Compound, System, Method, Remark, Segregation energy from a substitutional site in bulk Ir (negative if bound) [eV]
O at the Σ7 (321)[-111] symmetric tilt grain boundary in fcc Ir, "substituting for Ir 0.8 Å from the boundary plane, one solute atom per 0.83 nm²", DFT (r2SCAN), this method missed its lab check; the solute relaxes over 1 Å off that site, -0.85